Q: What does rVV10 give for ordered Zn0.5Cd0.5Te in P3m1 (remark: without LO-TO splitting)?
A: The top zone-centre optical mode is 185 cm⁻¹.

Task: estimate the GGA-PBEsol result for KLi2CuO2 in I4/mmm (remark: doubtful).
Answer: CBM effective mass 0.84 m0